orthorhombic Ti2CoB6 (Pmma) | r²SCAN | atomic volume: 8.2 Å³ per atom
triclinic CuVF4 (P1) | r2SCAN+U | absolute DOS spin polarization at E_F: 82 % | energy advantage of parallel spin alignment over the best alternative arrangement: -5 meV per magnetic atom
tetragonal FeCoAl2 (P4/mmm), (110) surface plane | r²SCAN | electron work function: 4.78 eV
monoclinic Cu3IrO5 (P21/c) | r²SCAN | calculated direct band gap: 0.34 eV
Ti2Ru2Si (P63/mmc) | r²SCAN | formation enthalpy: -0.83 eV/atom
triclinic Ba2LuO5 (P-1) | r²SCAN | theoretical density: 6.34 g/cm³ | E_compound − E_competing phases: 86 meV atom⁻¹ | cohesive energy per atom: 5.48 eV/atom
hexagonal NiRh2Sb3 (P-6m2) | r2SCAN+rVV10 | theoretical density: 9.53 g/cm³ | E_compound − E_competing phases: 10 meV atom⁻¹ | cohesive energy per atom: 4.59 eV/atom | DOS at the Fermi level: 0.45 per eV per atom
trigonal LaAl4Si3 (P-3) | GGA-PBEsol | theoretical density: 3.33 g/cm³ | DOS at the Fermi level: 0.26 per eV per atom
hexagonal Ni2Mo3O8 (P63mc) | HSE06 | magnetic moment: 0.31 μ_B/atom
trigonal Hf2Ni9Sn (P-3m1), (10-10) surface plane, no spin | GGA-PBEsol | electron work function: 4.55 eV
tetragonal NbMn2 (I4/mmm), (105) surface plane | r2SCAN+rVV10 | E_surf: 2.40 J m-2
monoclinic Y2Cr2S5 (P2/c) | r2SCAN+rVV10 | atomic volume: 19.7 Å³ per atom
Lu2HgSiO6 (P-1) | r2SCAN+rVV10 | formation enthalpy: -3.03 eV/atom
monoclinic NiIn2GeO6 (P21/c) | r2SCAN+U | theoretical density: 7.24 g/cm³ | E_compound − E_competing phases: 51 meV atom⁻¹
rhombohedral Sn3Bi2 (R-3m) | r2SCAN+rVV10 | theoretical density: 7.17 g/cm³ | E_compound − E_competing phases: 48 meV atom⁻¹ | cohesive energy per atom: 3.05 eV/atom | DOS at the Fermi level: 0.09 per eV per atom
orthorhombic Mn4Ir3Ga (Pmmm) | r²SCAN | formation enthalpy: -0.39 eV/atom